derived from our DFT code (r2SCAN) and from the RPA on formation and cohesion (on r2SCAN's orbitals) run on dihafnium nitride (No. 58) finished: unsigned error in the DFT E_form relative to RPA = 0.125 eV per atom
derived from our DFT code (r2SCAN) and from the RPA on formation and cohesion (on r2SCAN's orbitals) run on magnesium acetylide (No. 136) finished: unsigned error in the DFT E_form relative to RPA = 0.13 eV per atom
derived from VASP (r2SCAN) and from the RPA on formation and cohesion (on r2SCAN's orbitals) run on CaNi4In6 (P-6m2) finished: unsigned error in the DFT E_form relative to RPA = 0.023 eV per atom
derived from our DFT code (r2SCAN) and from the RPA on formation and cohesion (on r2SCAN's orbitals) run on Zr3TiCu2 (No. 99) finished: unsigned error in the DFT E_form relative to RPA = 0.01 eV per atom